Relaxed structures from a DFT study of C on N's site next to Sc on Al's site in AlN (P63mc)

They can include metastable forms, forms that only their symmetry keeps from distorting, and reference structures, such as a clean host or a free molecule. Many lattices were held, and may come from another functional. Learned potentials proposed many of the starting structures, and made any amorphous part.

A supercell with the defect (79 Al, 1 C, 79 N and 1 Sc atoms, charge +3), relaxed in r2SCAN:
160
Lattice="-12.4285 0 0 6.2142 -5.3817 9.9579 -1.5536 13.4542 0" pbc="T T T"
Al -12.428 1.787 0.003
Al -9.326 1.786 0.001
Al -6.211 1.789 0.01
Al -3.106 1.795 0.014
Al -4.66 4.478 0.003
Al -1.56 4.482 0.003
Al -4.661 9.868 0.017
Al -9.321 12.568 0.004
Al -6.211 12.57 0.029
Al -3.115 12.564 0.002
N -9.231 7.269 1.824
N -0.079 7.262 1.795
N -10.879 -0.882 1.89
N -7.764 -0.893 1.906
N -4.653 -0.879 1.923
N -1.563 -0.889 1.905
N -9.336 1.812 1.904
N -6.212 1.792 1.913
N -3.107 1.801 1.917
N 0.009 1.812 1.905
N -7.796 4.476 1.894
N -4.661 4.486 1.901
N -1.525 4.488 1.907
Al -10.872 6.49 1.865
N -6.197 7.182 1.881
N -3.11 7.177 1.893
N -10.884 9.888 1.866
N -7.739 9.911 1.889
N -4.658 9.875 1.913
N -1.567 9.894 1.89
Al -7.727 6.279 2.437
Al -1.56 6.293 2.445
Al -0.015 9.022 2.443
Al -9.3 9.06 2.436
Al -10.878 0.892 2.501
Al -7.761 0.891 2.493
Al -4.657 0.902 2.518
Al -1.564 0.891 2.493
Al -6.204 3.582 2.491
Al -3.115 3.591 2.494
N -10.898 4.74 2.496
Al -4.659 6.28 2.478
Al -6.209 8.975 2.48
Al -3.107 8.976 2.476
Al -10.882 11.679 2.477
Al -7.753 11.686 2.51
Al -4.665 11.666 2.507
Al -1.559 11.679 2.478
Al -9.237 3.528 2.59
Al -0.085 3.527 2.593
C -10.863 5.539 3.628
N -7.728 6.21 4.327
N -9.334 9.062 4.323
N -9.333 -1.781 4.375
N -6.191 -1.787 4.43
N -3.121 -1.805 4.43
N -0.001 -1.79 4.379
N -7.75 0.867 4.392
N -4.655 0.887 4.441
N -1.573 0.868 4.395
N 1.55 0.883 4.4
N -6.201 3.566 4.389
N -3.107 3.585 4.393
N -1.563 6.249 4.353
N -4.668 6.267 4.375
N -6.221 8.95 4.377
N -3.096 8.957 4.381
N 0.008 8.976 4.358
N -9.259 3.481 4.453
N -0.066 3.482 4.458
Sc -9.489 7.092 4.801
Al -7.77 -0.916 4.969
Al -4.655 -0.896 5.023
Al -1.556 -0.915 4.973
Al 1.549 -0.907 4.983
Al -9.296 1.702 5.016
Al -0.028 1.704 5.018
Al -6.217 1.784 4.984
Al -3.099 1.795 4.983
Al -7.735 4.445 5.001
Al -4.662 4.48 4.97
Al -1.57 4.459 5.008
Al -6.22 7.162 4.967
Al -3.157 7.169 4.967
Al -4.668 9.839 4.966
Al -7.759 9.859 4.965
Al -1.58 9.902 4.974
Al 1.555 9.908 4.977
Al 1.548 4.171 5.072
Al -0.306 7.333 5.058
N 0.014 7.164 6.847
N -6.225 -3.617 6.862
N -3.104 -3.619 6.864
N 0.008 -3.603 6.869
N 3.107 -3.59 6.869
N -7.788 -0.905 6.865
N -1.533 -0.909 6.869
N 1.553 -0.909 6.88
N -6.229 1.808 6.9
N -3.088 1.81 6.9
N 0.005 1.774 6.9
N 3.101 1.776 6.898
N -7.778 4.491 6.878
N -4.66 4.494 6.864
N -1.543 4.494 6.886
N 1.551 4.463 6.894
N -9.36 7.153 6.89
N -6.227 7.167 6.862
N -3.096 7.167 6.86
N -4.66 -0.882 7.068
Al -3.031 -1.85 7.424
Al -6.293 -1.847 7.425
Al -4.658 0.993 7.437
Al -6.22 3.625 7.45
Al 0.015 -1.807 7.475
Al 3.096 -1.8 7.477
Al -7.784 0.879 7.463
Al -1.537 0.877 7.466
Al 1.555 0.876 7.486
Al -3.104 3.623 7.456
Al -0.015 3.567 7.492
Al 3.124 3.57 7.49
Al -7.782 6.284 7.465
Al -4.668 6.287 7.459
Al -1.567 6.268 7.491
Al 1.549 6.253 7.506
Al 3.094 8.95 7.47
Al -6.22 8.954 7.462
Al -3.1 8.954 7.471
Al 0.013 8.988 7.489
N -6.238 -1.804 9.349
N -3.084 -1.806 9.346
Al -4.66 -0.9 9.313
N -6.224 3.639 9.332
N -3.094 3.641 9.343
N -4.664 -4.471 9.361
N -1.554 -4.477 9.371
N 1.558 -4.485 9.372
N 4.659 -4.477 9.372
N 0.001 -1.802 9.373
N 3.11 -1.797 9.377
N -1.529 0.882 9.356
N 1.557 0.886 9.373
N 4.639 0.883 9.351
N 0.001 3.59 9.375
N 3.107 3.59 9.377
N -7.776 6.3 9.362
N -4.659 6.306 9.354
N -1.543 6.307 9.367
N 1.54 6.277 9.382
N -4.654 0.951 9.485
Al 0.023 1.795 9.95
Al -6.312 1.869 9.864
Al -3.001 1.871 9.875
Al -4.665 4.52 9.928
Al -6.219 7.188 9.949
Al -1.545 -0.907 9.954
Al 3.091 1.795 9.955
Al -1.532 4.521 9.956
Al 4.647 4.518 9.95
